DFT results

## cesium auride (space group No. 194)
GGA-PBE results
formation energy per atom: -0.3 eV atom⁻¹

## WC (space group P63/mmc)
r²SCAN results
magnetization M: 0.0 μ_B/atom